DFT results

orthorhombic Ca2LaCu2GaO7 [No. 46] / r²SCAN+U / volume 12.8 Å³ per atom